DFT results

With r2SCAN, we obtain for Ta_Zn-doped MgZnO2 (Pmc21) at 6.25% site fraction, 1.3×10²¹ Ta/cm³ (ordered alloy, periodic array of neutral dopants, at the undoped r2SCAN lattice, site symmetry m) (remark: not checked against measurements; another form is close in energy, and other methods may prefer it) a mean nearest-neighbor distance of Ta of 1.937 Å, a shortest nearest-neighbor distance of Ta of 1.881 Å, a longest nearest-neighbor distance of Ta of 2.002 Å, a displacement of Ta from the lattice site of 0.19 Å, a mean nearest-neighbor distance of the replaced atom in the undoped host of 1.982 Å and a mean linear lattice strain if the cell were freed of 0.817 %.